Computed values

| Formula | Case | Theory | Remark | ¹⁷O quadrupolar coupling constant C_Q [MHz] | Asymmetry parameter η of the electric field gradient tensor |
|---|---|---|---|---|---|
| amorphous oxide with a metal composition of In:Ga:Zn = 4:1:1 | O atom (bonded to 2 In and 2 Ga; 2.57 Å from the defect) at an O vacancy holding one H (charge +1; as H on metal; the missing O was bonded to 3 In; nearest metals In at 2.1 Å, In at 2.3 Å, In at 2.5 Å, In at 3.1 Å and In at 3.2 Å) | DFT-r2SCAN | such values missed their lab check; a learned potential made the glass | -3.29 | 0.73 |